Simulation summary

Br2I2InPbTl (No. 8); PBEsol; static dielectric constant: 21.7
RbO2Cl (Cmcm), +1.8% shear strain between [001] and [100]; r²SCAN; static dielectric constant: 5.6
MgSSc2SeTe2 (No. 1); r²SCAN; static dielectric constant: 8.3
Br6InMgRb (No. 149); PBEsol; static dielectric constant: 6.6